Calculated properties

We ran DFT (PBEsol) on the (11$\bar{2}$0) face of Cd$_{4}$Se$_{3}$Te [R3m] (10.9 Å thick) and found that its calculated E$_{gap}$ is 1.14 eV.
When a (100) film of K2NaScF6 (about 12 Å thick, with Cl for the outermost F) is calculated with HISS, the calculated E$_{gap}$ is 6.48 eV.
When a slab cut parallel to the (100) plane of rubidium sodium manganese fluoride (Rb$_{2}$NaMnF$_{6}$) (thickness ≈ 12 Å) is calculated with DFT (PBEsol), the calculated E$_{gap}$ is 0.55 eV.
When a 2D form of ClSbSe [P2$_{1}$/m] (N = 2 layers) is calculated with HSE06+D3(BJ), the calculated E$_{gap}$ is 1.63 eV.